AlIr (Pm-3m, cubic), nitrogen atoms inserted at random interstitial positions, 11.8 per 100 lattice sites, begun on the site that a learned potential chose by PBEsol (remark: the interstitials may not be on their most stable site; many interstitials left their starting site) => per-interstitial energy change if relaxed from the site found by a DFT search instead 0.03 eV